Computed values

F substituting for O (FO) in monoclinic HfO2 (threefold-coordinated O site, -1 charge state, free-carrier scattering neglected, defect concentration 1×10²⁰ cm⁻³, directionally averaged) was studied in HSE06 (partly with r2SCAN force constants) + T-matrix and Boltzmann transport (remark: the same calculation in r2SCAN missed its lab check on dopants that give free carriers; the defect's scattering is probably a little low; the change in the bonds probably reaches beyond the atoms calculated; the host's anharmonic force constants fit less well than usual), where its k_L (T = 300 K, boundary scattering length 20 nm) equals 4.84 W m-1 K-1, its k_L (T = 300 K, boundary scattering length 100 nm) equals 7.38 W m-1 K-1 and its k_L (T = 300 K, boundary scattering length 1000 nm) equals 10.3 W m-1 K-1. Within ωB97X-D3(BJ), the transition state of the gas-phase addition MoO2(acac)2 + H2O → MoO(acac)2(OH)2 (singlet path; acac: acetylacetonate) is found to have an imaginary-mode wavenumber (magnitude) of 1344 cm⁻¹ and a total Hirshfeld charge of the reactant 1 fragment of 0.03 e. Gd,Ga-codoped t-ZrO2 (P42/nmc) with 3.12% Gd and 3.12% Ga on the cation sublattice and 1.56% of O sites vacant for charge compensation (zero stress, one Zr30GdGaO63 special quasirandom structure (SQS)) was studied in HSE06 (remark: the same calculation in r2SCAN+rVV10 missed its lab check), where its orientationally averaged static dielectric constant, clamped cell equals 45.6, its smallest eigenvalue of the static ε_r tensor at zero strain change equals 19.8, its intermediate principal static κ at fixed strain equals 56.1 and its maximum principal value of the clamped static dielectric tensor (constant strain) equals 60.9. the gas-phase dissociative ionization e⁻ + SiH(NHMe) → SiH + NHMe⁺ (rearranged) + 2 e⁻ was studied in CCSD(T)//ωB97X-D3(BJ) (remark: not checked against measurements), where its thermochemical onset at 0 K equals 10.28 eV. The reaction HfCp2Me2 → C12H15Hf* + H* (by C-H scission; HfCp2Me2 = bis(cyclopentadienyl)dimethylhafnium) on W(110) (clean surface) (1.13 nm² slab cell, gas phase at 10 Pa) was studied in transition-state theory on rev-vdW-DF2//r2SCAN+rVV10 (remark: this method missed its lab check on sticking probabilities; a higher saddle may lie on the way; a lower path may exist; other bonds change too; with estimated vibrations), where its log10 of the back-reaction rate constant in s⁻¹ at 250 °C equals -16.2. Interstitial H (charge 0; as H on metal; nearest metals Zn at 1.7 Å, In at 2.2 Å, Ga at 2.7 Å, Ga at 3.1 Å and Ga at 3.2 Å) in amorphous InGaZnO4 was studied in HSE06 on r2SCAN geometries (remark: not checked against measurements; a learned potential made the glass; the structure isn't a minimum in HSE06; this form is never the stable one in HSE06), where its overall ESR hyperfine broadening from In, Ga and H nuclei (standard deviation σ) equals 23.9 mT, its RMS field spread σ_B of the whole In, Ga and H EPR hyperfine pattern about its center of gravity (largest single-nucleus contribution excluded) equals 15.1 mT and its effective fraction of the ~170-atom cell over which the spin is delocalised (participation ratio) equals 0.043. a free-standing (001) film of 6 cation layers cut from polar orthorhombic (Pca21) HfO2 (polar axis c, 1×2 cell, with 2 × (OH⁻ added on the positive face and H⁺ added on the negative face), doped with 1 Nb for Hf and 1 N for O per 52 Å² cell, dopants in the middle layers) was studied in one-shot HSE06 on r2SCAN+rVV10 orbitals and geometries (remark: not checked against measurements), where its solution energy (taking up monoclinic NbON and giving off monoclinic HfO2) equals 0.576 eV per Nb. Within ωB97M(2)//PBE0-D3(BJ), the gas-phase reaction Al(CH3CH(CH3)O)I2 → Al(CH3)I2 + CH3CHO (remark: the same calculation in ωB97M-V missed its lab check on main-group barriers; the saddle lies below the separated products) is found to have a ΔH‡_298 (single step) of 153.6 kJ mol⁻¹. Within PBE0-D3(BJ)//ωB97X-D3(BJ), the gas-phase dissociative electron attachment e⁻ + Mo(NtBu)(OH)2 → Mo(OH)2 + NtBu⁻ (remark: not checked against measurements; a ground state's spin is unsure) is found to have a thermochemical onset at 0 K of 4.32 eV. Within r2SCAN + harmonic transition-state theory, diffusion of interstitial H in RhSi (space group Pnma) (tunneling neglected, fastest direction, almost isotropic, at 1 bar H2, assuming a dilute solution and no compound formation) (remark: not checked against measurements) is found to have a log₁₀ of the permeability Φ (atoms m⁻¹ s⁻¹) at 100 °C of 4.1, a log₁₀ of the permeability Φ (atoms m⁻¹ s⁻¹) at 400 °C of 10.9 and a log₁₀ of the permeability Φ (atoms m⁻¹ s⁻¹) at 800 °C of 14.1. K substituting for Al (KAl) in 2H-AlN (direction-averaged, q = -2, n_def = 1e20 cm⁻³, carrier-phonon scattering not included) was studied in r2SCAN + T-matrix and Boltzmann transport (remark: this method missed its lab check on dopants that give free carriers; the defect's scattering is probably a little low), where its lattice thermal conductivity at 300 K with defect scattering from force-constant changes only equals 130 W m-1 K-1. the gas-phase reaction Mn(EtCp)2 + HF → Mn(EtCp)F + EtCpH was studied in ωB97M(2)//PBE0-D3(BJ) (remark: not checked against measurements; the functionals disagree widely; far from the other functionals; a ground state's spin is unsure), where its reaction enthalpy at 298 K equals 103.7 kJ mol⁻¹. cubic zinc-blende AlN with 16.7% of the cations substituted by Yb (zero stress, one Al40Yb8N48 special quasirandom structure (SQS)) was studied in r2SCAN+rVV10 (remark: not checked against measurements), where its lattice parameter a equals 4.492 Å. Within HSE06 ΔSCF on r2SCAN+rVV10 geometries, a Cl atom (bonded to Si) of intact adsorbed SiMe2Cl2 on p(2×2) asymmetric-dimer reconstruction of clean Si(100) (surface coverage 0.85 nm⁻²) (remark: its lab check passed, but had no case like this; at best metastable, as a reacted form is lower) is found to have a Cl 2p3/2 BE (vs. E_vac of the adsorbate-free surface, one-point calibration to experiment) of 205.70 eV. CH3 adsorbed on Co/Si-terminated CoSi2(110) was studied in optB88-vdW//rev-vdW-DF2 (remark: the same calculation in rev-vdW-DF2 missed its lab check), where its E_ads (negative if bound) equals -2.28 eV and its formation energy relative to CH4(g) and H2(g) equals 0.13 eV. the first intermediate formed when aqueous H3PO4 cleaves the Si-N bond of the silicon nitride model cluster Si(NHSiH3)F2-NHSiH3 (3 further explicit waters, etchant at 1 mol/L, associative path; at this point: adduct) was studied in ωB97M-V/SMD//B3LYP-D4, where its Wiberg index of the scissile Si–N bond to the leaving group equals 0.79, its q_IAO(central Si) equals 1.85 e, its leaving N atom charge (IAO) equals -1.18 e and its Wiberg bond order of the new Si–O bond equals 0.58.